Calculated properties

formula; symmetry; case; method; remark; result
Ta₄NbW; P4/mmm; (110) facet, 6.9 Å thin film; HSE06; -; electronic DOS in a window of about ±0.2 eV centered on the Fermi energy 0.781 states/eV per atom
Pd₂In; Pnma; (001) facet, 12.4 Å thin film; HSE12s; doubtful; electron work function 4.2 eV
YCu₃Ga₂; Cmmm; neutral gallium vacancy, supercell size: 36 atoms, reference: pure elements; PET-MAD-S 1.6 (machine-learned potential); -; defect formation enthalpy ΔHf 1.8 eV
Ca₂In₃; Fdd2; (100) facet, 5.4 Å thin film; r2SCAN; -; "mean nearest-neighbor separation 3.042 angstrom; film thickness measured between the outermost atomic centers 3.959 angstrom; smallest interatomic separation 2.884 angstrom"
SrCuMnSe3; P21/m; (010) surface, 5.9 Å film; HISS; -; theoretical band gap 0.0 eV
A15-type V₃Ge; -; substitutional rhenium impurity at the germanium site, substitution level 1/8; r²SCAN+SOC; doubtful: it includes the strain energy of another functional's geometry; substitution energy 0.3 eV
Ge8Sn4SeSTe10; Cm; -; HISS; doubtful: the cells may differ in a second way, such as a distortion that only some of them made, so their differences needn't come from the stated change; hole effective mass (harmonic mean over directions) 0.331 mₑ
Zr₃CoSi₂; Pnma; (100) facet, 10.5 Å thin film; r2SCAN; -; "mean nearest-neighbor separation 2.485 angstrom; film thickness measured between the outermost atomic centers 9.968 angstrom; smallest interatomic separation 2.266 angstrom"